- PbTiO₃(100) [P4mm] deposited on ZnAs₂(100) [P2₁/c]: r²SCAN+rVV10 work of separation 0.60 J/m², shortest distance across 2.04 Å, interface dipole -0.35 eV
- ScSn2 on AlP(001): r²SCAN with HSE06 band edges (remark: this method failed its lab check) electron barrier 0.11 eV, hole barrier 2.15 eV
- PtSn₂(110) [Fm3̄m] deposited on V₂B₃(010) [Cmcm]: r²SCAN+rVV10 work of separation 3.14 J/m², shortest distance across 2.34 Å, contact potential 0.43 eV
- Pd(111) on V2O5(001) (shcherbinaite structure): r²SCAN+rVV10 with HSE06 band edges electron barrier 0.55 eV
- Ti(0001) [P6₃/mmc] deposited on Zr₃GeO₈(101) [I4̄2m]: r²SCAN+rVV10 shortest distance across 2.01 Å, interface dipole 1.73 eV
- Y₂Au in contact with AlN(101̄0): r²SCAN interface energy 0.59 J/m²
- Sb in place of Ge or Si at the interface of CoSi2(001) on Si0.5Ge0.5(001), 0.81×10¹⁴ per cm²: r²SCAN (remark: a nearly equal site gives another shift; an idealized interface; this method failed its lab check) shift of the electron barrier (doped less clean) -0.20 eV
- largely disordered Mg3Re on amorphous HfO2 with 4.5 O/nm² between them: r²SCAN with HSE06 band edges (remark: a learned potential made the glass; doubtful) hole barrier 4.503 eV
- largely disordered SrZr/HfO₂ interface, interfacial oxygen 7 nm⁻²: r²SCAN (remark: a learned potential made the glass) work function of the parted electrode 2.966 eV
- Zn₃Sn/ZrO₂ interface: r²SCAN (remark: a learned potential made the glass; this method failed a lab check: effective work function on HfO₂) effective work function 4.134 eV
- Pd in contact with AlN(0001): r²SCAN with HSE06 band edges (remark: this method failed its lab check) electron barrier 3.19 eV, hole barrier 2.42 eV
- P63/mmc V2AlC(0001) on P63/mmc TlInS2(0001): r²SCAN+rVV10 (remark: this method failed a lab check: work of separation) work of separation 0.90 J/m²
- As in place of Si at the interface of NiSi(010) on Si(001), 1.69×10¹⁴ per cm²: r²SCAN (remark: a nearly equal site gives another shift; an idealized interface; this method failed its lab check) segregation energy (from the interior of Si) -0.59 eV, segregation energy (from the interior of NiSi) -0.84 eV, partition energy (inside NiSi less inside Si) 0.24 eV, shift of the electron barrier (doped less clean) -0.17 eV
- I4/mmm Y2BiO2(001) on I4/mcm AgAuF4(100): r²SCAN+rVV10 with HSE06 band edges (remark: this method failed a lab check: a barrier's change between two metals on one substrate) electron barrier 0.97 eV, hole barrier 1.33 eV
- Nb₂AlC in contact with GaN(0001): r²SCAN with HSE06 band edges (remark: this method failed its lab check) electron barrier -0.02 eV, hole barrier 3.17 eV
- InGaP₂(001) [P4̄m2] [zincblende (100)] deposited on La₂O₂S(011̄1) [P3̄m1]: r²SCAN+rVV10 work of separation 0.91 J/m², shortest distance across 1.90 Å, interface dipole 1.54 eV
- Gd₃Si₅ in contact with InAlP₂(001): r²SCAN interface energy -0.21 J/m²
- ZrNi₃(0001) [P6₃/mmc] deposited on Y₂Si₂O₇(010) [C2/m]: r²SCAN+rVV10 shortest distance across 2.07 Å, interface dipole 2.61 eV
- crystalline WZr/HfO₂ interface: r²SCAN (remark: a learned potential made the glass; this method failed its lab check) effective work function 3.478 eV
- V₃Rh in contact with CdZnTe₂(110): r²SCAN with HSE06 band edges (remark: this method failed its lab check) electron barrier 0.34 eV, hole barrier 1.13 eV
- CuPt/ZrO₂ interface: r²SCAN with HSE06 band edges (remark: a learned potential made the glass; doubtful) hole barrier 3.173 eV
- P-6m2 NbN(10-10) on Pm-3m UO3(100): r²SCAN+rVV10 with HSE06 band edges (remark: this method failed a lab check: a barrier's change between two metals on one substrate) electron barrier 0.34 eV, hole barrier 2.00 eV
- Li₂Se(110) [Fm3̄m] with a Sc₄C₃(110) [I4̄3d] overlayer: r²SCAN+rVV10 with HSE06 band edges valence offset (film less substrate) 2.90 eV, conduction offset (film less substrate) 0.20 eV
- Eu in contact with O-terminated diamond(100): r²SCAN with HSE06 band edges (remark: this method failed its lab check) electron barrier 3.31 eV, hole barrier 1.99 eV